First-principles data

[SevenNet-0+D3(BJ) (machine-learned potential)] ordered In0.5Ga0.5Se (space group R3m, no. 160), I_Se (next to 3 Ga), biaxially strained by +2% in the ordered crystal's own (0001) plane, 1 out of 14: substitution energy = -0.12 eV
[MACE-MPA-0 (machine-learned potential)] bcc K, Rb substituting for K, 1 in 32: substitution energy = 0.01 eV
[TPSS] ordered SnS1.5Se0.5 (space group Imm2, no. 44), Br_Se, 1 out of 4 (remark: doubtful: it includes the strain energy of another functional's geometry): substitution energy = -0.15 eV
[PBEsol+D3(BJ)] 2H-PbI2 (space group P-3m1, no. 164), Ga_Pb, doped at 1 in 9, biaxially strained by -0.75% in the (0001) plane (remark: doubtful: it includes the strain energy of another functional's geometry): substitution energy = 1.13 eV
[GGA-PBE] ordered Ta0.25Nb0.75N (space group P-6m2, no. 187), Sn_Nb (site 2 of 2), 1 out of 12: substitution energy = 5.18 eV
[PET-OMat-S (machine-learned potential)] cadmium mercury telluride (CdHg2Te3) (space group C2, no. 5), Ga_Hg, 1 out of 8: substitution energy = -0.02 eV
[GGA-PBEsol] ordered Hg0.5Zn0.5S (space group P3m1, no. 156), Li_Hg, 1 out of 9 (remark: doubtful): substitution energy = -1.38 eV
[LDA] ordered MoS0.5SeTe0.5 (space group P3m1, no. 156), As_Se (site 1 of 2), 1 out of 8 (remark: doubtful: it includes the strain energy of another functional's geometry): substitution energy = 1.33 eV